With ωB97M-V/SMD//B3LYP-D4 with no outer waters, we obtain for aqueous [Sb(C2H4NO2)(OH)5]⁻ (octahedral, singlet, ligand bound by 1 amine N; ligand, in any protonation state: glycinate) an orbital energy of the HOMO of -9.893 eV, an E(LUMO) (may correspond to a diffuse state) of 0.374 eV, a ΔE_solv (continuum model) of -352.4 kJ/mol and an electric dipole moment with respect to the center of mass of 16.45 D. Calculations on the [Ga(C₉H₆NO)(H₂O)₄]²⁺ complex in water (octahedral, singlet, ligand bound by 1 phenolic O and 1 ring N; ligand, in any protonation state: 8-hydroxyquinolinate) with ωB97M-V/SMD//B3LYP-D4 with no outer waters yield an orbital energy of the HOMO of -8.248 eV, an E(LUMO) (may correspond to a diffuse state) of -0.234 eV, a ΔE_solv (continuum model) of -891.9 kJ/mol and an electric dipole moment with respect to the center of mass of 20.04 D. With ωB97M-V/SMD//B3LYP-D4 with no outer waters, we obtain for the [Bi(C₂H₇O₇P₂)(H₂O)₇]²⁺ complex in water (dodecahedral, singlet, ligand bound by 1 phosphoryl O, protonated at alcohol O and phosphoryl O ×3; ligand, in any protonation state: 1-hydroxyethane-1,1-diphosphonate) an orbital energy of the HOMO of -10.402 eV, an E(LUMO) (may correspond to a diffuse state) of 0.481 eV, a ΔE_solv (continuum model) of -896.6 kJ/mol and an electric dipole moment with respect to the center of mass of 13.77 D. With ωB97M-V/SMD//B3LYP-D4 with no outer waters, we obtain for aqueous [Hf(H2P2O7)(OH)2(H2O)4] (capped trigonal prismatic, singlet, ligand bound by 1 phosphoryl O, protonated at phosphoryl O ×2; ligand, in any protonation state: pyrophosphate) an orbital energy of the HOMO of -10.727 eV, an E(LUMO) (may correspond to a diffuse state) of 0.579 eV, a ΔE_solv (continuum model) of -238.4 kJ/mol and a dipole moment of 11.20 D. With ωB97M-V/SMD//B3LYP-D4 with no outer waters, we obtain for aqueous [Ga(C2H3O2)3(H2O)3] (octahedral, singlet, ligand bound by 3 carboxyl O; ligand, in any protonation state: acetate) an orbital energy of the HOMO of -10.540 eV, an E(LUMO) (may correspond to a diffuse state) of 0.603 eV, a ΔE_solv (continuum model) of -100.7 kJ/mol and a dipole moment of 3.94 D. With ωB97M-V/SMD//B3LYP-D4 with no outer waters, we obtain for aqueous [Mo(C2H3O2)(OH)3(H2O)2] (distorted octahedral, triplet, ligand bound by 1 carboxyl O; ligand, in any protonation state: acetate) an orbital energy of the HOMO of -8.526 eV, an E(LUMO) (may correspond to a diffuse state) of 0.521 eV, a ΔE_solv (continuum model) of -150.2 kJ/mol and a dipole moment of 12.37 D. With ωB97M-V/SMD//B3LYP-D4 with no outer waters, we obtain for aqueous-phase [Rh(NH₃)₄(H₂O)₂]3+ (octahedral, singlet) an orbital energy of the HOMO of -11.325 eV, an E(LUMO) (may correspond to a diffuse state) of 0.175 eV, a ΔE_solv (continuum model) of -1867.8 kJ/mol and an electric dipole moment with respect to the center of mass of 0.65 D. With ωB97M-V/SMD//B3LYP-D4 with no outer waters, we obtain for aqueous [Ag(CH2N5)2]⁻ (linear, singlet, ligand bound by 2 ring N; ligand, in any protonation state: 5-aminotetrazolate) an orbital energy of the HOMO of -8.633 eV, an E(LUMO) (may correspond to a diffuse state) of 1.050 eV, a ΔE_solv (continuum model) of -259.6 kJ/mol and an electric dipole moment with respect to the center of mass of 8.69 D. Calculations on the aqueous [Ag(NO₃)₂(H₂O)₂]⁻ ion (roughly seesaw, singlet, ligand bound by 2 O; ligand, in any protonation state: nitrate) with ωB97M-V/SMD//B3LYP-D4 with no outer waters yield an orbital energy of the HOMO of -9.752 eV, an E(LUMO) (may correspond to a diffuse state) of 0.489 eV, a ΔE_solv (continuum model) of -245.1 kJ/mol and an electric dipole moment with respect to the center of mass of 14.65 D. With ωB97M-V/SMD//B3LYP-D4 with no outer waters, we obtain for [SbF₄(OH)]²⁻ in aqueous solution (distorted square pyramidal, singlet) an orbital energy of the HOMO of -8.719 eV, an E(LUMO) (may correspond to a diffuse state) of 1.223 eV, a ΔE_solv (continuum model) of -862.3 kJ/mol and an electric dipole moment with respect to the center of mass of 3.94 D. With ωB97M-V/SMD//B3LYP-D4 with no outer waters, we obtain for the [Ge(H₂PO₄)(OH)(H₂O)] species in an aqueous medium (trigonal pyramidal, singlet, ligand bound by 1 phosphoryl O, protonated at phosphoryl O ×2; ligand, in any protonation state: phosphate) an orbital energy of the HOMO of -9.790 eV, an E(LUMO) (may correspond to a diffuse state) of 0.870 eV, a ΔE_solv (continuum model) of -82.9 kJ/mol and a dipole moment of 6.63 D. Calculations on aqueous [Co(C10H12N2O8)(OH)]³⁻ (distorted octahedral, quartet, ligand bound by 2 amine N and 3 carboxyl O; ligand, in any protonation state: ethylenediaminetetraacetate) with ωB97M-V/SMD//B3LYP-D4 with no outer waters yield an orbital energy of the HOMO of -8.202 eV, an E(LUMO) (may correspond to a diffuse state) of 0.978 eV, a ΔE_solv (continuum model) of -1482.2 kJ/mol and an electric dipole moment with respect to the center of mass of 13.48 D. With ωB97M-V/SMD//B3LYP-D4 with no outer waters, we obtain for aqueous [Bi(C3H4N2)2(H2O)6]³⁺ (dodecahedral, singlet, ligand bound by 2 ring N, protonated at ring N ×2; ligand, in any protonation state: imidazole) an orbital energy of the HOMO of -9.481 eV, an E(LUMO) (may correspond to a diffuse state) of 0.408 eV, a ΔE_solv (continuum model) of -1552.1 kJ/mol and an electric dipole moment with respect to the center of mass of 5.55 D. Calculations on aqueous [Ce(C6H12NO4)(H2O)4]²⁺ (distorted dodecahedral, doublet, ligand bound by 2 alcohol OH, 1 amine N and 1 carboxyl O, protonated at coordinated alcohol O ×2; ligand, in any protonation state: bicinate) with ωB97M-V/SMD//B3LYP-D4 with no outer waters yield an orbital energy of the HOMO of -9.048 eV, an E(LUMO) (may correspond to a diffuse state) of 0.334 eV, a ΔE_solv (continuum model) of -1017.6 kJ/mol and an electric dipole moment with respect to the center of mass of 23.78 D. With ωB97M-V/SMD//B3LYP-D4 with no outer waters, we obtain for aqueous [Pt(C2O4)(OH)(H2O)]⁻ (square planar, singlet, ligand bound by 2 carboxyl O; ligand, in any protonation state: oxalate) an orbital energy of the HOMO of -8.909 eV, an E(LUMO) (may correspond to a diffuse state) of 0.713 eV, a ΔE_solv (continuum model) of -304.5 kJ/mol and an electric dipole moment with respect to the center of mass of 15.45 D.